## clean W(110), bis(cyclopentadienyl)dihydridomolybdenum adsorbed on a full inhibitor layer of aniline (bound by aniline → C6H6N* + ½ H2; 2.0 per nm²), less one molecule per cell,, surface cell area 1.48 nm²
r2SCAN+rVV10 results
minimum interatomic distance between C of the adsorbed molecule and W of the substrate surface: 2.12 Å
minimum interatomic distance between Mo of the adsorbed molecule and W of the substrate surface: 2.66 Å
z(Mo, precursor) − z(top heavy atom, undisturbed layer): -0.1 Å
net QTAIM (Bader) charge of the adsorbed species: -1.94 e